Computed values

[r2SCAN on r2SCAN+rVV10 geometries] isolated slab with 6 metal-atom layers built from bulk ferroelectric Pca21 ZrO₂ in the (100) orientation, polar axis c, 1×2 cell, bare, doped with 1 Sr for Zr and 1 O vacancy per 51 Å² cell, dopants in the second cation layer (remark: not checked against measurements; includes a move of the O vacancy to the surface): solution energy (taking up rock-salt SrO and giving off monoclinic ZrO2) = 0.698 eV per Sr, change on doping in the vacuum-level step (face near the dopants minus far face) = -0.20 eV